Pa4Ge3 (I-43d), (411) surface plane by DFT (PBEsol) → surface energy 1.57 J/m2
Cs6Pb5GaBr18 (P-1), (101) surface plane by r2SCAN+rVV10 (remark: perhaps lowered by a distortion) → surface energy 0.20 J/m2